{"compound": "rhombohedral K3Ce3PaSe8", "space_group": "R-3m", "method": "r²SCAN+rVV10", "electron DOS effective mass [m_0]": 21, "effective density of states in the conduction band at 300 K [cm^-3]": 2.4e+21, "energy distance to the next-lowest conduction band with the same spin orientation [eV]": 0.00, "separation between Ec↑ and Ec↓ [eV]": 0.22, "hole density-of-states effective mass [m_0]": 11, "valence band effective density of states Nv at 300 K [cm^-3]": 9e+20}